Calculated properties

| compound | symmetry | system | functional | remark | result |
|---|---|---|---|---|---|
| reaction Ti(NH2)CpCl3* → Ti(HCl)Cp(NH)Cl2* on N/Ti-terminated TiN(100) | - | - | optB88-vdW//rev-vdW-DF2 | the same calculation in rev-vdW-DF2 missed its lab check; no saddle, and the path may rise further; a reactant or product has no intact minimum | E_max(proposed path) − E(adsorbed reactant) 2.39 eV |
| gaseous GeMe3(NSi2H6) | - | name: (disilylamino)trimethylgermane | ωB97X-D3(BJ) | - | stockholder (Hirshfeld) charge on Ge 0.46 e; Hirshfeld charge per methyl ligand -0.06 e; Hirshfeld charge on the disilylamido ligand -0.26 e |
| loss of Br⁻ from LuBr₂ on gas-phase electron attachment to leave neutral LuBr | - | - | B2GP-PLYP-D3(BJ)//ωB97X-D3(BJ) | not checked against measurements | thermochemical onset at 0 K 0.52 eV |
| bare Mo(110) | - | reaction MoCl5 → MoCl4* + Cl* at a full inhibitor layer of pinacolborane (bound by HBpin → BC6H12O2* + ½ H2; 2.6 per nm²), 1.54 nm² cell, gas at 10 Pa | transition-state theory on rev-vdW-DF2//r2SCAN+rVV10 | not checked against measurements; a product has no bond to the surface, and might desorb; an unconfirmed saddle; each molecule is taken to wait as the bound ion; the adsorbed precursor is ionized, so this holds only at about one per cell; the product can fall back, so it assumes a further step that takes 1 s; with estimated vibrations | log₁₀ of the net reaction rate per surface site (s⁻¹) at 250 °C, side reactions ignored -4.7; log₁₀ of the net reaction rate per surface site (s⁻¹) at 400 °C, side reactions ignored -2.0; log₁₀ of the net reaction rate per surface site (s⁻¹) at 550 °C, side reactions ignored -3.9 |
| gaseous SnI2 | - | name: tin diiodide | binary-encounter-Bethe (BEB) theory on Hartree-Fock orbitals with an ωB97M-V threshold | not checked against measurements | electron-impact TICS at 70 eV 14.6 Å²; electron-impact TICS at 100 eV 13.1 Å²; electron-impact TICS at 200 eV 9.29 Å²; electron-impact TICS at 500 eV 5.00 Å²; electron-impact TICS at 1000 eV 2.92 Å² |
| CI₃⁻ formation by electron attachment to gas-phase CFI₃ with loss of a neutral fluorine atom | - | - | PBE0-D3(BJ)//ωB97X-D3(BJ) | not checked against measurements | thermochemical onset at 0 K 1.76 eV |
| aqueous-phase scission of the hafnium–oxygen bond in Hf(OH)₂F-OHf(OH)₃ (a molecular model for HfO₂) by HCl | - | extra explicit H2O: 3, etchant: 1 mol/L, preassociated, pathway: metal binds incoming ligand first | r2SCAN-D4/SMD//B3LYP-D4 | this method missed its lab check; the metal has fewer neighbors than in many solids, so may react far more easily than its film; the metal may hold too few waters; ωB97M-V's barriers on metals are below measured ones; forms with a further bridge, which can be much lower, were left out | activation free energy at 25 °C (largest rise from the reactants or any earlier minimum) 51.0 kJ mol⁻¹; base-10 logarithm of the per-bond Eyring rate in s⁻¹ at 25 °C and a pre-associated etchant concentration of 1 mol L⁻¹ 3.9 |
| reaction SiH2SiH2* → 2 SiH2* on Si-terminated C54-TiSi2(111) | - | - | RPBE//rev-vdW-DF2 | the saddle has no imaginary mode on a rigid slab | activation energy from the adsorbed reactant 0.38 eV |
| interstitial hydrogen in amorphous gallium zinc oxide (Ga:Zn = 1:1) | - | N = 162 atoms, sample 8 | HSE06 (relaxed in HSE06) | a learned potential made the glass; not checked against measurements; the RPA puts such levels lower in energy | conduction band minimum minus the (+1/-1) transition level from the lowest formation energy over sites in each charge state (only the hydride included for -1) -0.44 eV; E_CBM − ε(+1/-1), each charge state in its own ground-state site -0.44 eV |
| cubic Pt (platinum) | Fm-3m, cubic | oxygen at an interstitial site (Oᵢ), energetically favored site, oxygen surrounded by 4 Pt, supplied by H₂O decomposition giving off H₂ | RPBE on rescaled r2SCAN geometries | the same calculation in r2SCAN missed its lab check on heats of solution; run without spin, though r2SCAN would give the crystal moments | solution energy without ZPE correction 4.15 eV; dissolution energy with r2SCAN zero-point correction 3.96 eV |
| *AlBrCl₃ → *AlBrCl₂ + *Cl on Al₃Ta(110) (Al-terminated) | - | - | optB88-vdW//rev-vdW-DF2 | the same calculation in rev-vdW-DF2 missed its lab check | activation energy from the adsorbed reactant 0.03 eV |
| an isolated pair of neutral He and Cl atoms | - | lowest electronic state found, relative to the separate atoms | scalar-relativistic MP2 | not checked against measurements | interatomic potential at 0.6 Å 67.55 eV; interatomic potential at 0.7 Å 39.89 eV; interatomic potential at 0.8 Å 25.14 eV; interatomic potential at 0.9 Å 17.15 eV; interatomic potential at 1 Å 12.11 eV; interatomic potential at 1.1 Å 8.632 eV |